Calculated properties

optB88-vdW predicts that paramontroseite vanadium(IV) oxide has a near-Fermi-level density of states (DOS, window half-width ≈ 0.4 eV) of 0.529 states/eV per atom, an electron spin polarization in an energy window around E$_{F}$ of 87.59 % and a maximum spin magnetic moment on a single atom of 1.021 μ_B.
r2SCAN predicts that HfNb$_{3}$O$_{8}$ [R$\bar{3}$m, No. 166] (+2% biaxial strain in (0001), no Poisson relaxation) has a near-Fermi-level density of states (DOS, window half-width ≈ 0.4 eV) of 0.792 states/eV per atom.
r2SCAN gives WMo$_{2}$CrC$_{4}$ [Pmm2, No. 25] (ordered, space group Pmm2, 44% unlike pairs) a near-Fermi-level density of states (DOS, window half-width ≈ 0.4 eV) of 0.238 states/eV per atom.
r2SCAN predicts that ZrNb2Si2C5 [P3m1] (P3m1 order with 40% unlike pairs) has a near-Fermi-level density of states (DOS, window half-width ≈ 0.4 eV) of 0.272 states/eV per atom and an energy relative to the P3m1 ordering with 20% unlike pairs of 50.09 meV per atom.
r2SCAN predicts that TaV$_{3}$Pd$_{4}$ [Pmm2, No. 25] has a near-Fermi-level density of states (DOS, window half-width ≈ 0.4 eV) of 0.840 states/eV per atom and an energy relative to the I4mm ordering of -9.556 meV per atom.
BEEF-vdW predicts that Mn$_{2}$Co$_{3}$Zn [P$\bar{3}$m1, No. 164] has a near-Fermi-level density of states (DOS, window half-width ≈ 0.4 eV) of 1.133 states/eV per atom, an electron spin polarization in an energy window around E$_{F}$ of 35.43 % and a maximum spin magnetic moment on a single atom of 2.749 μ_B.
LDA predicts that Mg$_{4}$Pd$_{3}$Cu [Fmmm, No. 69] has a near-Fermi-level density of states (DOS, window half-width ≈ 0.4 eV) of 0.352 states/eV per atom.
r2SCAN gives Hf2MoTiO8 [C222, orthorhombic] a near-Fermi-level density of states (DOS, window half-width ≈ 0.4 eV) of 0.215 states/eV per atom, an electron spin polarization in an energy window around E$_{F}$ of 94.95 % and a maximum spin magnetic moment on a single atom of 1.602 μ_B.
PBEsol gives CoPt2Pd5 [I4/mmm] (spins ferromagnetic) a near-Fermi-level density of states (DOS, window half-width ≈ 0.4 eV) of 1.440 states/eV per atom, an electron spin polarization in an energy window around E$_{F}$ of -30.31 % and a maximum spin magnetic moment on a single atom of 2.109 μ_B.
r2SCAN+D3(BJ) gives V$_{2}$MoS$_{8}$ [Cmm2, No. 35] (pressurized to 1 GPa) a near-Fermi-level density of states (DOS, window half-width ≈ 0.4 eV) of 0.316 states/eV per atom.
r2SCAN gives Ag$_{2}$CuAu$_{9}$ [C2/m, No. 12] a near-Fermi-level density of states (DOS, window half-width ≈ 0.4 eV) of 0.254 states/eV per atom.
r2SCAN predicts that Sr$_{2}$Mg$_{2}$SiGa [P2$_{1}$/m, No. 11] has a near-Fermi-level density of states (DOS, window half-width ≈ 0.4 eV) of 0.383 states/eV per atom.
r2SCAN gives TiMoCo$_{6}$ [P4/mmm, No. 123] (ordered, space group P4/mmm, 33% unlike pairs) a near-Fermi-level density of states (DOS, window half-width ≈ 0.4 eV) of 0.846 states/eV per atom and an energy relative to the Fm$\bar{3}$m ordering of -0.082 meV per atom.
PBEsol predicts that Pb$_{3}$TaSn$_{2}$O$_{9}$ [P$\bar{3}$m1, No. 164] has a near-Fermi-level density of states (DOS, window half-width ≈ 0.4 eV) of 0.245 states/eV per atom.
rSCAN predicts that Mg$_{4}$Hg$_{2}$STe$_{5}$ [P3m1, No. 156] has a near-Fermi-level density of states (DOS, window half-width ≈ 0.4 eV) of 0.264 states/eV per atom.
vdW-DF3-opt1 predicts that Ti$_{3}$Ni$_{4}$Ge$_{4}$ [Immm, No. 71] ((001)-plane biaxial strain: -1%) has a near-Fermi-level density of states (DOS, window half-width ≈ 0.4 eV) of 0.600 states/eV per atom, an energy relative to the unstrained structure of 3.129 meV per atom and an average of the two in-plane principal stresses (tension taken as positive) of -3.366 GPa.
SG4 gives Pd$_{2}$Al [Pnma, No. 62] a near-Fermi-level density of states (DOS, window half-width ≈ 0.4 eV) of 0.375 states/eV per atom.
SCAN+rVV10 predicts that Ba$_{3}$Bi$_{2}$O$_{7}$ [I4/mmm, No. 139] has a near-Fermi-level density of states (DOS, window half-width ≈ 0.4 eV) of 0.132 states/eV per atom.
HSE06 gives Y$_{3}$Sc$_{2}$SiTe$_{5}$ [C2/m, No. 12] ((010)-plane biaxial strain: +0.8%) a near-Fermi-level density of states (DOS, window half-width ≈ 0.4 eV) of 0.259 states/eV per atom, an energy relative to the unstrained structure of 1.566 meV per atom and an average of the two in-plane principal stresses (tension taken as positive) of 1.027 GPa.
PBEsol predicts that Si$_{2}$CGe [Cm, No. 8] ((001)-plane biaxial strain: +1.5%) has a near-Fermi-level density of states (DOS, window half-width ≈ 0.4 eV) of 0.129 states/eV per atom, an energy relative to the unstrained structure of 4.286 meV per atom and an average of the two in-plane principal stresses (tension taken as positive) of 3.153 GPa.
TM predicts that Ti$_{3}$CrSe$_{8}$ [P$\bar{3}$m1, No. 164] has a near-Fermi-level density of states (DOS, window half-width ≈ 0.4 eV) of 0.321 states/eV per atom, an electron spin polarization in an energy window around E$_{F}$ of 37.17 % and a maximum spin magnetic moment on a single atom of 2.676 μ_B.
r2SCAN gives Co2PtFe8 [C2/m] a near-Fermi-level density of states (DOS, window half-width ≈ 0.4 eV) of 0.447 states/eV per atom, an electron spin polarization in an energy window around E$_{F}$ of -42.41 % and a maximum spin magnetic moment on a single atom of 2.977 μ_B.
vdW-DF-cx predicts that La$_{2}$Ag$_{3}$Al [Fmmm, No. 69] (sheared by +6.75% between the [001] and [010] axes) has a near-Fermi-level density of states (DOS, window half-width ≈ 0.4 eV) of 0.812 states/eV per atom.
r2SCAN predicts that Sc4CSeS2 [F222] has a near-Fermi-level density of states (DOS, window half-width ≈ 0.4 eV) of 0.365 states/eV per atom and an energy relative to the I4/mmm ordering of 17.66 meV per atom.